Calculated properties

r2SCAN with spin–orbit coupling run on cubic pyrochlore Cd2Nb2O7 finished: SOC-induced valence-band spin splitting = 0.00 meV, valence-band spin-splitting coefficient α = 0.00 eV Å, spin splitting ΔCB = 0.00 meV, conduction-band spin-splitting coefficient α = 0.00 eV Å
r2SCAN+rVV10 run on C4H6ClN3O4 (P2_1/c) finished: distance to the convex hull = 604 meV atom⁻¹, E_coh = 4.17 eV/atom, mass per unit volume = 1.87 g/cm^3
r2SCAN+rVV10 run on calcium yttrium bismuth selenide CaYBiSe4 (P2/m) finished: stiffness matrix element C11 = 96.8 GPa, stiffness matrix element C12 = 23.6 GPa, stiffness matrix element C13 = 32.1 GPa, stiffness matrix element C22 = 96.1 GPa, stiffness matrix element C23 = 24.2 GPa, stiffness matrix element C33 = 62.8 GPa
DFT (r2SCAN) run on silver scandium tin sulfide AgScSnS3 (Pnma) finished: mean Bader atomic volume of silver = 18.7 Å³, mean Bader atomic volume of scandium = 10.3 Å³, mean Bader atomic volume of tin = 23.6 Å³, mean Bader atomic volume of sulfur = 27.6 Å³